Calculated properties

GGA-PBE predicts that Mg2MoO4Br2 (P4_2/mmc, No. 131) has a magnetization M of 0.00 Bohr magnetons per atom.